Formula  Symmetry  experiment  Functional  Result
RbNaTlBi  R3m  -  HSE06 hybrid DFT  computed E$_{g}$ 0.71 eV
rhombohedral CoV$_{3}$Zr$_{2}$  R$\bar{3}$m, no. 166  -  r2SCAN meta-GGA  NN V–Co separation 2.55 Å; NN Zr–V separation 2.97 Å
orthorhombic AgLi$_{3}$S$_{2}$  Ibam, no. 72  -  r2SCAN meta-GGA  mean atomic volume 17.2 Å³ per atom
cubic SnRuCoMn  F$\bar{4}$3m, no. 216  -  r2SCAN meta-GGA  CIE L* 76; CIELAB a* 2; b* -2; chroma C* 3
orthorhombic ZnCeBa$_{2}$S$_{5}$  Cmc2$_{1}$, no. 36  -  HSE06 hybrid DFT  computed smallest direct band-gap energy E$_{g}$,dir 2.10 eV; computed E$_{g}$^SOC 1.77 eV; computed minimum direct band gap with spin-orbit coupling 1.99 eV
BaLa5In6  P2/m  -  r2SCAN meta-GGA  width of the hyperbolic region 0.00 eV; average interband contribution to Im(ε) in the 800–2500 nm range 36
monoclinic Ir$_{4}$La$_{5}$Ca  C2/m, no. 12  -  r2SCAN meta-GGA  electric field gradient V$_{zz}$ at Ca 3.29 ×10²¹ V/m²; η of the EFG at Ca 0.14; magnitude of C$_{Q}$(Ca) 3.25 MHz; maximum calcium nuclear quadrupole resonance (NQR) frequency 0.695 MHz
orthorhombic Al$_{5}$AgPtLa  Imm2, no. 44  -  r2SCAN meta-GGA  mean Bader atomic volume of lanthanum 22.9 Å³; mean Bader atomic volume of platinum 37.4 Å³; mean Bader atomic volume of silver 30.2 Å³; mean Bader atomic volume of aluminum 12.3 Å³
monoclinic Rb$_{6}$O$_{2}$Se  C2/m, no. 12  -  r2SCAN+rVV10 shifted to the HSE06 gap  refractive index n (λ → ∞) 1.78; high-frequency dielectric constant 3.18; refractive index at 589 nm 1.95; long-wavelength birefringence 0.055; optical birefringence at 589 nm 0.137; photon energy at which the direct absorption coefficient reaches 1 μm⁻¹ 1.72 eV
monoclinic C$_{4}$H$_{4}$BrKN$_{2}$O$_{3}$  P2$_{1}$/c, no. 14  -  r2SCAN+rVV10 shifted to the HSE06 gap  real part of the refractive index for E ∥ b at 589 nm 1.58; principal index of refraction at λ = 589 nm with vibration direction 5° from c 1.74; 589 nm index of refraction with vibration direction approximately normal to (100) 1.82
RaY2NiO5  Immm  -  r2SCAN+U  Bader partial charge averaged over Ra sites 1.57 e; Bader partial charge averaged over Y sites 2.18 e; Bader partial charge averaged over Ni sites 1.24 e; Bader partial charge averaged over O sites -1.44 e
tetragonal XeF$_{2}$  I4/mmm, no. 139  bulk modulus = 9.8 GPa (solid, 298 K)  r2SCAN+rVV10  bulk modulus K 18 GPa
orthorhombic Ga$_{4}$Zn$_{3}$Ag$_{4}$  Pmmm, no. 47  -  r2SCAN meta-GGA  mean atomic volume 16.7 Å³ per atom
hexagonal Zn$_{15}$Au  P$\bar{6}$m2, no. 187  -  r2SCAN meta-GGA  nearest-neighbour Zn–Zn distance 2.69 Å; NN Au–Zn separation 2.72 Å
triclinic K$_{2}$Cl$_{3}$F$_{6}$  P$\bar{1}$, no. 2  -  r2SCAN meta-GGA  mean atomic volume 19.4 Å³ per atom
InS  P63/mmc  -  r2SCAN+rVV10  pressure coefficient of the band gap dE_g/dP -68.7 meV/GPa; computed band gap volume deformation potential 1.80 eV; computed direct-gap volume deformation potential a$_{V}$ 1.80 eV; bulk modulus 26.2 GPa